{"formula": "KBiO2", "sg": "R-3m", "case": "at 2.5 GPa", "xc": "GGA-PBEsol", "m_e* [m₀]": 0.33}
{"formula": "InGaAs2", "sg": "P3m1", "case": "+1.5% biaxial strain in the (11-20) plane, other dimensions held", "xc": "HSE", "calculated minimum direct band gap [eV]": 0.176, "lab value": "Ga0.5In0.5As (alloy, F-43m): band gap 0.72 eV (polycrystal, 300 K, direct, n = 5e16 to 2.5e18 cm-3, photoconductivity)"}
{"formula": "BiBa2SbO6", "sg": "P4/mmm", "xc": "GGA-PBE", "near-Fermi-level density of states (DOS, window half-width ≈ 0.2 eV) [states/eV per atom]": 0.149}
{"formula": "TiNaTlF6", "sg": "F-43m", "xc": "GGA-PBE", "formation energy from the elements [eV/atom]": -3.0}
{"formula": "GeSi9", "sg": "I-4", "case": "-1.6% equibiaxial strain in (001)", "xc": "GFN1-xTB (tight binding)", "cell volume per atom [Å³/atom]": 22}
{"formula": "ReMoS4", "sg": "P-6m2", "xc": "PBE+D3(BJ)", "a-axis length [angstrom]": 3.139, "lattice parameter c [angstrom]": 11.92, "calculated density [g/cm³]": 6.698, "nearest-neighbor distance averaged over all atoms [angstrom]": 2.398}
{"formula": "Mo3WS8", "sg": "P-6m2", "xc": "HSEsol", "calculated minimum direct band gap [eV]": 1.958}
{"formula": "HfZrCN", "sg": "R3m", "xc": "GGA-PBEsol", "near-Fermi-level density of states (DOS, window half-width ≈ 0.2 eV) [states/eV per atom]": 0.240, "mean Fermi velocity ⟨v_F⟩ [10⁵ m/s]": 8.489}
{"formula": "SnGeSi2O8", "sg": "Pm", "case": "-1.5% equibiaxial strain in (100)", "xc": "GGA-PBEsol", "cell volume per atom [Å³/atom]": 9}
{"formula": "CsCl-type HgLa", "case": "-1.5% equibiaxial strain in (001)", "xc": "CHGNet 0.3.0 (machine-learned potential)", "minimum optical phonon frequency ω_min at the Γ point (imaginary modes negative) [cm-1]": 64.35}
{"formula": "NiPdPt2Co2", "sg": "C2/m", "case": "-0.5% equibiaxial strain in (001)", "xc": "BLYP", "calculated VBM–CBM gap [eV]": 0.0}
{"formula": "ZrTaC2", "sg": "P4/mmm", "xc": "r²SCAN", "near-Fermi-level density of states (DOS, window half-width ≈ 0.2 eV) [states/eV per atom]": 0.268, "mean Fermi velocity ⟨v_F⟩ [10⁵ m/s]": 8.002}
{"formula": "Mg7Ta", "sg": "Fm-3m", "xc": "RPBE", "remark": "doubtful", "near-Fermi-level density of states (DOS, window half-width ≈ 0.2 eV) [states/eV per atom]": 0.381}
{"formula": "SnTeO4", "sg": "Cmmm", "case": "5 GPa", "xc": "SevenNet-0 (machine-learned potential)", "cell volume per atom [Å³/atom]": 13}
{"formula": "YKS2", "sg": "R-3m", "case": "2 GPa", "xc": "CHGNet 0.3.0+D3(BJ) (machine-learned potential)", "remark": "without LO-TO splitting", "highest-frequency Γ mode without LO–TO splitting [cm-1]": 240}
{"formula": "KSr2AsI2", "sg": "P-6m2", "xc": "GGA-PBE", "remark": "without LO-TO splitting", "highest-frequency Γ mode without LO–TO splitting [cm-1]": 171}